Computed values

near-interface hydrogen interstitial in a-HfO2/ML-WSe2, ML WSe2, d = 0.3 Å from interface 2, coordinated by 1 O for q = +1 and by 1 Se for q = -1 / HSE06+D3(BJ) (remark: one site in one model; a metastable level; this method missed its lab check) / trap level Et(0/-1) measured from EV of the WSe2 monolayer 1.23 eV / trap depth ε(0/-1) below the monolayer WSe2 CBM 0.51 eV / (0/-1) charge transition level above the VBM of amorphous HfO2 3.52 eV / conduction band minimum of amorphous HfO2 minus the (0/-1) charge transition level 2.04 eV